## SrScCu₂ (P4/mmm)
r²SCAN results
reflectivity for light of wavelength 450 nm: 38 %
reflectivity for light of wavelength 550 nm: 46 %
reflectivity for light of wavelength 633 nm: 44 %
reflectivity for light of wavelength 650 nm: 44 %

## antiperovskite Nd₃InN
r²SCAN results
reflectivity for light of wavelength 450 nm: 51 %
reflectivity for light of wavelength 550 nm: 56 %
reflectivity for light of wavelength 633 nm: 60 %
reflectivity for light of wavelength 650 nm: 58 %

## MnNi₃Zn₄ (Immm)
r²SCAN results
reflectivity for light of wavelength 450 nm: 50 %
reflectivity for light of wavelength 550 nm: 57 %
reflectivity for light of wavelength 633 nm: 65 %
reflectivity for light of wavelength 650 nm: 65 %

## Hf₄Pd₂In₅ (P2/m)
r²SCAN results
reflectivity for light of wavelength 450 nm: 53 %
reflectivity for light of wavelength 550 nm: 55 %
reflectivity for light of wavelength 633 nm: 56 %
reflectivity for light of wavelength 650 nm: 57 %

## TiPd8Zn2 (Immm)
r²SCAN results
reflectivity for light of wavelength 450 nm: 65 %
reflectivity for light of wavelength 550 nm: 62 %
reflectivity for light of wavelength 633 nm: 64 %
reflectivity for light of wavelength 650 nm: 63 %

## V2MnFe (Fm-3m)
r²SCAN results
reflectivity for light of wavelength 450 nm: 48 %
reflectivity for light of wavelength 550 nm: 49 %
reflectivity for light of wavelength 633 nm: 51 %
reflectivity for light of wavelength 650 nm: 51 %

## SrCuIn (C2/m)
r²SCAN results
reflectivity for light of wavelength 450 nm: 45 %
reflectivity for light of wavelength 550 nm: 60 %
reflectivity for light of wavelength 633 nm: 60 %
reflectivity for light of wavelength 650 nm: 61 %

## ZrPd₄Pt₃ (Immm)
r²SCAN results
reflectivity for light of wavelength 450 nm: 57 %
reflectivity for light of wavelength 550 nm: 67 %
reflectivity for light of wavelength 633 nm: 67 %
reflectivity for light of wavelength 650 nm: 66 %